Task: estimate the DFT-PBEsol result for ordered Al0.5In0.25Ga0.25P0.75Sb0.25 (Amm2).
Answer: bulk elastic modulus 71 GPa

Q: What does DFT-r2SCAN give for an In atom occupying a Ta lattice site in Re3TaS4Te4 (R3m) (1 in 4)?
A: The substitution energy is 2.2 eV.